Computed values

Q: What does r²SCAN give for a regular Si atom (as a self-trapping site) near the interface of amorphous SiO2 on amorphous InGaZnO4 (0.4 Å into the amorphous SiO2 from interface 2, at a site bonded to 4 O, Fermi level at the VBM of amorphous InGaZnO4) (remark: one site in one model; not checked against measurements)?
A: The relative formation energy at q = 0, referenced to the neutral site as built is 0.00 eV.

Task: estimate the HSE result for a regular O atom (as a self-trapping site) near the interface of amorphous HfO2 on amorphous In3GaZn2O8 (1.3 Å into the amorphous In3GaZn2O8 from interface 1, at a site bonded to 1 Hf + 2 In, Fermi level at the VBM of amorphous In3GaZn2O8) (remark: one site in one model; not checked against measurements).
Answer: relative formation energy at q = +2, referenced to the neutral site as built -0.34 eV, relative formation energy at q = +1, referenced to the neutral site as built 0.07 eV and relative formation energy at q = 0, referenced to the neutral site as built 0.00 eV

Q: What does HISS give for a regular Si atom (as a self-trapping site) near the interface of HfO2/SiO2 on Si0.75Ge0.25(001) strained to Si (0.2 Å into the amorphous HfO2 from interface 2, the first interface of SiO2 with HfO2, at a site bonded to 4 O, Fermi level at the VBM of Si0.75Ge0.25) (remark: one site in one model; not checked against measurements)?
A: The relative formation energy at q = 0, referenced to the neutral site as built is 0.00 eV.

Q: What does HISS give for a regular Si atom (as a self-trapping site) near the interface of SiO2 on the polar faces of 4H-SiC (5.3 Å into the amorphous SiO2 from interface 2, the C face, (000-1), of 4H-SiC against SiO2, at a site bonded to 4 O, Fermi level at the VBM of 4H-SiC) (remark: one site in one model; not checked against measurements)?
A: The relative formation energy at q = 0, referenced to the neutral site as built is 0.00 eV.